Q: What does r²SCAN give for LaBrI2 [P21/m] (remark: without LO-TO splitting)?
A: The highest optical phonon frequency at Γ is 135 cm^-1.